DFT results

crystal & symmetry & system & theory & result & observed \\
\hline
BiGa$_{4}$AgRh$_{2}$Ni$_{3}$(010) & #63 & no spin & DFT-r2SCAN & work function 4.09 eV & - \\
CsB$_{4}$O$_{6}$ & #147 & - & DFT-r2SCAN & volume 13.7 Å³/atom & - \\
V$_{2}$O$_{5}$·3H$_{2}$O & #5 & - & DFT-HSE06 & calculated band gap 1.60 eV & - \\
NbSiSb & P4/nmm & (001) surface, slab: large & RPBE & adsorption energy of H by RPBE 0.20 eV; adsorption energy of CO by RPBE -0.28 eV; adsorption energy of H less that of CO by RPBE 0.48 eV & - \\
akimotoite (MgSiO3) & R-3 & - & DFT-r2SCAN & energy of formation -2.96 eV/atom & formation enthalpy = -3.0875 eV/atom (ilmenite, 298 K) \\
Ga$_{12}$Cd$_{11}$Ag$_{12}$GdAsTe$_{35}$ & #8 & - & DFT-HSE06 & calculated band gap 0.74 eV & - \\
Rb4MgW2O6F6 & R-3m & - & DFT-r2SCAN & volume 15.1 Å³/atom & - \\
Ta$_{4}$MnMgO$_{12}$ & #65 & - & DFT-HSE06 & calculated band gap 3.28 eV & - \\